Calculated properties

DFT-r2SCAN predicts that the (110) face of tetragonal CoAu (space group #123) (3.9 Å film) has a DOS within ~0.2 eV of E_F of 0.561 states/eV per atom, a spin polarization near the Fermi level of -48.87 % and a largest atomic spin magnetic moment of 2.041 μB.
DFT-HSE06 predicts that monoclinic ordered SnS0.25Se1.75 (space group #6) has a computed band gap of 1.09 eV.
DFT (LDA) gives the (100) face of monoclinic ZrVNi4 (space group #12) (11.7 Å film) a computed band gap of 0.00 eV.
In the lab, TiO2 (phase not stated) shows an electron affinity of 4.1 eV (from conduction band minimum versus vacuum). DFT-PBEsol predicts that the (001) face of columbite TiO2 (4.9 Å film) has a CBM depth below vacuum of 4.47 eV.
DFT-PBEsol gives a (0001) film of Ga13C2 (about 12 Å thick, with Sn for the outermost Ga) a DOS within ~0.2 eV of E_F of 0.477 states/eV per atom.
DFT-PBEsol gives Sn3SiS8 (space group C2) an electron effective mass m* of 0.35 m_e.
SCAN gives the (10-10) face of trigonal Al6SbAs5 (space group #157) (12.2 Å film) (remark: doubtful: it includes the strain energy of another functional's geometry) a surface formation energy of 0.78 J/m^2.
HSE06@PBE predicts that a sheet of In6TeSSe4 (space group Cm) (2 layers) has a computed smallest direct gap of 1.639 eV.